DFT results

Q: What does SOGGA11 give for Gd6TeO12 (R-3)?
A: The maximum site-projected spin moment is 6.779 μB.

Q: What does HSE06 give for As2 Y1 Zr1 (No. 166) (lattice parameters set to YZrP2 values)?
A: The density of states within about 0.2 eV of the Fermi energy is 0.335 states/eV per atom and the average electron speed at the Fermi level is 7.244 10⁵ m/s.

Q: What does PET-MAD-S 1.6 (machine-learned potential) give for Ge1 O4 Ti1 (No. 65) (uniaxial strain ε = -0.75% along [001])?
A: The directionally averaged lattice thermal conductivity κL at room temperature is 21.22 W m⁻¹ K⁻¹ and the mean phonon thermal conductivity κph at room temperature, excluding phonon-isotope scattering is 21.59 W m⁻¹ K⁻¹.

Q: What does r2SCAN+D3(BJ)-ATM give for Ca2 Mg1 S2 Te1 (No. 15) (remark: doubtful: it includes the strain energy of another functional's geometry)?
A: The energy relative to the composition-weighted average of Ca2MgS3 and Ca2MgTe3 in their Immm forms is 59.41 meV atom⁻¹.